First-principles data

NaAgCdGeSe4 (I-4) by DFT (r2SCAN) (remark: doubtful) → static relative permittivity 9.7
CsAgC₂ (P4/mmm, tetragonal) by DFT (PBEsol) → formation energy per atom 0.42 eV atom⁻¹